Simulation summary

Pb2Hf2N3F3 (Pmmm) (at 16 GPa) was studied in PBE, where its longest distance from Hf to its first shell of neighbours equals 2.233 Å and its change in volume equals -10.04 %.
Within PBE, HfMoP2 (Imm2) is found to have a longest distance from Hf to its first shell of neighbours of 2.614 Å.
Within r2SCAN, Hf3TaTi2N6 (C2/m) ((001) plane strained biaxially by -4.5%) is found to have a longest distance from Hf to its first shell of neighbours of 2.247 Å and a strain normal to the (001) plane of 3.655 %.
Within r2SCAN+D3(BJ), ordered Hf0.75Zr0.25Se2 (C2/m) ((100) plane strained biaxially by +1%) is found to have a longest distance from Hf to its first shell of neighbours of 2.673 Å and a strain normal to the (100) plane of -0.451 %.
ordered Hf0.5Zr0.25Ti0.25O2 (Pm) ((001) plane strained biaxially by -1.5%) was studied in PBEsol, where its longest distance from Hf to its first shell of neighbours equals 2.249 Å and its strain normal to the (001) plane equals 1.823 %.
HfWO5 (Pmn21) (-1% biaxial strain in the (010) plane) was studied in PBE, where its longest distance from Hf to its first shell of neighbours equals 2.086 Å and its strain normal to the (010) plane equals 0.496 %.
Within r2SCAN, ordered Hf0.25Zr0.75O2 (C2/m) (at a pressure of 8 GPa) is found to have a longest distance from Hf to its first shell of neighbours of 2.169 Å and a change in volume of -2.833 %.
Within PBE, ordered Hf0.5Zr0.5O2 (P21/m) ((010) plane strained biaxially by -1.2%) is found to have a longest distance from Hf to its first shell of neighbours of 2.089 Å and a strain normal to the (010) plane of 0.960 %.
Within r2SCAN, Hf3C2N (C2/m) (+2.25% biaxial strain in the (010) plane) is found to have a longest distance from Hf to its first shell of neighbours of 2.363 Å and a strain normal to the (010) plane of -0.967 %.
HfNbSi2O8 (P2) (-1.2% uniaxial strain along [100]) was studied in PBE, where its longest distance from Hf to its first shell of neighbours equals 2.094 Å and its mean transverse strain equals 0.307 %.
Within PBEsol, ordered Hf0.5Ti0.5N (C2) ((001) plane strained biaxially by -1.2%) is found to have a longest distance from Hf to its first shell of neighbours of 2.216 Å and a strain normal to the (001) plane of 0.976 %.
Cu2CdHfO4 (C2/m) (+3% biaxial strain in the (001) plane) was studied in PBE, where its longest distance from Hf to its first shell of neighbours equals 2.160 Å and its strain normal to the (001) plane equals -3.760 %.